Calculations on Co substituting for Ru at the Σ7 (321)[-111] symmetric tilt grain boundary in CsCl-type RuAl (one solute atom per 1.00 nm²) with DFT-r2SCAN (remark: not checked against measurements; the host has moments that may be an artifact) yield a free-surface minus interface segregation energy per solute atom (Rice-Wang, negative = embrittling), with the most stable site on either fracture surface of -0.17 eV, a change in ideal work of separation per area, solute in its most stable free-surface site on either side of -0.03 J m⁻² and a free surface segregation energy E_seg (bulk RuAl substitutional reference, solute in its lowest-energy site on either fracture surface, exothermic negative) of -0.63 eV.
With HSE06 + one-dimensional multiphonon theory, we obtain for Ga on Hf's site next to a vacancy of O in HfZrO4 (Pc) (on the O site with 2 Hf + 1 Zr neighbours at a mean 2.11 Å, net spin 0 μB at charge -1 and 1 μB at charge -2) (remark: from an extrapolated curve; such values missed their lab check badly, and real capture can be far faster) a direct multiphonon electron capture cross-section at 300 K, charge state -1 of 7.5e-17 cm², a direct multiphonon electron capture cross-section at 150 K, charge state -1 of 1.7e-17 cm², a direct multiphonon electron capture cross-section at 450 K, charge state -1 of 1.5e-16 cm², an electron capture coefficient C_n at 300 K by direct multiphonon capture, initial charge state -1 of 6.5e-10 cm³/s and an E_a of the electron capture cross section around 300 K, defect initially in charge state -1 of 0.05 eV.
With HSE06 ΔSCF on r2SCAN+rVV10 geometries, we obtain for a surface C atom (bonded to 3 C, and to B of the adsorbate; 0.1 Å above the adsorbate-free surface's top heavy atom) beside reacted BCl3 (split into BCl2 (on C) and Cl (on C)) on (2×1)-reconstructed bare diamond(100) surface with unbuckled dimers (adsorbed at an areal density of 0.99/nm²) (remark: its lab check passed, but had no case like this; other products may be lower) a BE(C 1s) relative to E_vac of the surface prior to adsorption (single-line experimental calibration) of 290.63 eV and a C 1s binding energy shift relative to the substrate peak of -0.37 eV.
With harmonic transition-state theory on r2SCAN+rVV10//rev-vdW-DF2, we obtain for the reaction Rh(C2H4)2(acac)* → Rh(C2H4)(acac)* + C2H4* on Rh(211) precovered with 7.3 CO per nm² (1.78 nm² cell, acac: acetylacetonate) (remark: the same calculation in rev-vdW-DF2 missed its lab check on clean surfaces' barriers; the barrier may be far too high, as the path may not begin at the reactant's lowest pose; a lower path may have been missed; DFT didn't follow the whole path; the slab's lower magnetic state isn't used; may be too fast, as any rise to the separated fragments isn't counted) a decadic logarithm of the forward rate coefficient in s⁻¹ at 200 °C of 1.3, a decadic logarithm of the forward rate coefficient in s⁻¹ at 300 °C of 3.2, a decadic logarithm of the forward rate coefficient in s⁻¹ at 400 °C of 4.5 and a log10 of the reactive sticking coefficient at 300 °C, neglecting site blocking by the layer of 0.0.
Calculations on Ga on Si's site next to Ga on Si's site in α-quartz SiO2 (P3221) (charge -1, spin 1/2, about C1 symmetry, nucleus: Si with 4 O at 1.59 to 1.62 Å, 3.4 Å from the atom with the most spin) with r2SCAN on HSE06 geometries yield a Voronoi atomic spin population ρ of 0.000 electrons.
With LAK on r2SCAN geometries, we obtain for a Zn atom (bonded to 3 O and 1 H; to 3 O without the defect; 2.17 Å from the defect) at interstitial H (charge -1; as H on metal; nearest metals Zn at 1.7 Å, In at 1.9 Å, Zn at 2.2 Å, Zn at 3.3 Å and Zn at 3.3 Å) in amorphous In-Ga-Zn-O (In:Ga:Zn = 5:1:6) (remark: such values missed their lab check; a learned potential made the glass; usually not the lowest form at this charge) a ⁶⁷Zn NMR quadrupolar coupling parameter C_Q of 49.3 MHz.
With HSE06 on r2SCAN geometries, we obtain for an In atom (bonded to 5 O; 3.44 Å from the defect) at an O vacancy (charge +2; the missing O was bonded to 1 In and 2 Ga; nearest metals Ga at 2.4 Å, In at 2.5 Å, Ga at 2.5 Å, Zn at 2.9 Å and Zn at 3.3 Å) in amorphous In-Ga-Zn-O (In:Ga:Zn = 1:3:2) (remark: such values missed their lab check, which had only other elements; a learned potential made the glass) a ¹¹⁵In C_Q of -203 MHz.
Calculations on a Zn atom (bonded to 4 O; 3.20 Å from the defect) at interstitial H (charge +1; as a hydroxyl; nearest metals In at 2.6 Å, Zn at 2.6 Å, In at 2.7 Å, In at 2.7 Å and In at 3.0 Å) in amorphous In-Zn mixed oxide with a molar In-to-Zn ratio of 2:1 with LAK on r2SCAN geometries (remark: such values missed their lab check; a learned potential made the glass; includes a lasting rearrangement of the glass) yield a ⁶⁷Zn NMR quadrupolar coupling parameter C_Q of 19.3 MHz.